Calculated properties

Formula; Symmetry; System; Theory; Remark; Result
amorphous In-Ga-O with In:Ga = 1:5; -; "O atom (bonded to 1 In and 2 Ga; 3.81 Å from the defect) at interstitial H (charge -1; as H on metal; nearest metals Ga at 1.5 Å, Ga at 2.2 Å, Ga at 2.6 Å, Ga at 3.2 Å and Ga at 3.3 Å)"; HSE06 on r2SCAN geometries; "such values missed their lab check; a learned potential made the glass; usually not the lowest form at this charge"; NQCC C_Q for ¹⁷O 4.16 MHz
cubic In2O3; -; substitutional manganese on the indium site, on the In site with 6 O neighbours at a mean 2.19 Å, net spin 3 μB at charge +1 and 4 μB at charge 0, in a metastable form at charge +1; DD-r2SCAN + one-dimensional multiphonon theory with HSE06 coupling; "the host also self-traps holes; such values missed their lab check badly, and real capture can be far faster"; hole trapping cross-section at 300 K, direct multiphonon mechanism, trap charge 0 before capture 5.9e-17 cm²
w-Al0.67Sc0.33N(0001) capacitor (Pt(111) electrodes, shorted, V = 0); -; 8 cation planes thick, ordered alloy with zigzag chains of the rarer cation, fcc Pt strained to fit the film, abrupt single-domain model, polarized from bottom to top, with one N vacancy in the layer of cation plane 5 from the bottom, one per 55 Å², neutral cell; r2SCAN+rVV10; not checked against measurements; "relaxed vacancy–Sc nearest-neighbor distance 2.10 Å; relaxed vacancy–N nearest-neighbor distance 2.93 Å; relaxed vacancy–Al nearest-neighbor distance 1.90 Å"
Q³ α-cristobalite SiO2(101) surface (4.9 SiOH nm⁻²); -; loss peak (mostly the O-H stretch of hydrogen-bonded OH bonded to Si) in the infrared difference spectrum (after less before, reacting groups only, field normal to the surface, 20 cm-1 line width) of the step O-HfCl3* + tBuOH → O-HfCl2(OtBu)* + HCl (earlier: HfCl4 binds at O-H and loses Cl as HCl), 1.6 nm² cell; r2SCAN+rVV10; "not checked against measurements; the product may have lower forms"; loss of infrared intensity per cell, expressed as that of a single line of equal height 110 km/mol
Mg3CdTe4; P-43m; interstitial Au, an ordered alloy, with the pure elements as reservoirs; HSE06; "a lower state may be missing; not checked against measurements"; "E_form (EF at midgap) 1.03 eV; lowest-formation-energy charge state at midgap 1 e; E_form at the VBM (q = +1) -0.35 eV; E_form at the VBM (q = -1) 3.83 eV"
Pca21-phase ZrO2 with magnesium on 3.12% of its cation sites, 1.56% of its O sites vacant to compensate and a further 3.12% vacant without compensation; -; stress-free, one quasi-random Zr31MgO61 cell, single domain, axis 1 the long one and 3 along the polarization as counted from fluorite; r2SCAN; not checked against measurements; "stiffness matrix element C11 314 GPa; stiffness matrix element C22 365 GPa; stiffness matrix element C33 362 GPa; stiffness matrix element C23 120 GPa; stiffness matrix element C13 96 GPa; stiffness matrix element C12 122 GPa"
single Zr adatom at an A step (with a square microfacet) of Hf(0001); -; -; PBEsol; the same calculation in r2SCAN+rVV10 missed its lab check on barriers; "activation energy for adatom hopping along the foot of the step 0.612 eV; E_hop for descent over the step (from the upper edge) 1.736 eV; activation energy for step descent via the exchange mechanism, starting at the upper edge 0.562 eV"
a (001) superlattice of perovskite SrTiO3 and CaTiO3; -; 3 and 1 cation planes in turn, stress-free, space group Pmc21, pseudocubic axes a ≤ b; LDA; not checked against measurements; "lattice parameter a 3.842 Å; unit cell parameter b 3.842 Å; lattice constant c 3.824 Å; V/f.u. 56.45 Å3; ⟨B–X–B⟩ angle (B = octahedral cation, X = bridging anion) 164.6 degrees"
elementary step SiH2I2* → SiHI2* + H* on the Co/Si-terminated CoSi(100) surface precovered by 0.6 iPr-dad nm⁻²; -; 1.56 nm² cell, iPr-dad: 1,4-diisopropyl-1,4-diazabutadiene; RPBE//rev-vdW-DF2; "an adsorbed state may be short-lived; it may split as it lands"; activation energy (Ea) relative to the adsorbed reactant state 0.26 eV
adsorbed Mn monomer on Rh(111) stretched biaxially by 1.5%; -; -; transition-state theory on PBEsol; not checked against measurements; "surface-diffusion hop rate per path, lowest-barrier direction, 25 °C 6.1e+09 s⁻¹; surface-diffusion hop rate per path, lowest-barrier direction, 100 °C 2e+10 s⁻¹; surface-diffusion hop rate per path, lowest-barrier direction, 250 °C 7.8e+10 s⁻¹"
near-interface Ge vacancy in pseudomorphic Ge on Si(001); -; 5.1 Å into the Ge from interface 1, at a site bonded to 4 Ge; HISS; "one site in one model; shallow levels aren't counted"; "thermodynamically stable charge state with the Fermi level at the Ge valence band maximum 0.00 e; defect charge state with the Fermi level at the Ge conduction band edge -2 e"
stack of two α-In2Se3-type Ga2Te3 quintuple layers in the AbBcA BaCcB configuration with their tetrahedrally coordinated sides at the outer surfaces; -; sites lettered from the bottom, anions in capitals; rev-vdW-DF2; "not checked against measurements; rough, as the gap is nearly or fully closed; a layer's own planes slip at some shifts, so it may keep its form only by symmetry"; "valence-band maximum (VBM) vs. vacuum above the slab -4.502 eV; conduction-band minimum (CBM) measured from the upper-surface vacuum level -4.539 eV"
GaAs; -; substitutional tellurium on the arsenic site, charge +1, atom: Ga with 3 As at 2.43 Å and 1 Te at 2.68 Å, 2.7 Å from the defect; r2SCAN; -; "QTAIM atomic charge of Ga in the ground state 0.65 e; defect-induced change in the Bader charge on gallium -0.02 e"
the gas-phase dissociative electron attachment e⁻ + Nb(O)H(OiPr)2 → Nb(O)H(OiPr) + OiPr⁻; -; -; B2GP-PLYP-D3(BJ)//ωB97X-D3(BJ); not checked against measurements; 0 K thermochemical threshold energy 3.35 eV
the reaction SiHCl3* → SiHCl2* + Cl* on Si-terminated C54-TiSi2(111) precovered with 3.9 (Cp) per nm²; -; 1.82 nm² cell; rev-vdW-DF2; the layer has a lower arrangement that the search missed; "length of the breaking Si-Cl bond in the transition state 2.31 Å; magnitude of the imaginary frequency at the transition state in the rigid-slab approximation 185 1/cm; Bader charge on the adsorbate in the transition state (net) -0.37 e; ZPE(TS) − ZPE(reactant state) -0.04 eV"
the reaction CH3C(CH)NC(CH2)NC(CH2)CH2* → CH3C(C)NC(CH2)NC(CH2)CH2* + H* on Al/Cu-terminated η2-CuAl(001) (axes b < c < a); -; -; harmonic transition-state theory on optB88-vdW//rev-vdW-DF2; the same calculation in rev-vdW-DF2 missed its lab check on barriers; "log10 kf(200 °C) in s⁻¹ -1.2; log10 kf(300 °C) in s⁻¹ 1.3; log10 kf(400 °C) in s⁻¹ 3.0; log10 of the backward rate constant in site⁻¹ s⁻¹ at 300 °C and unit coverages 4.2"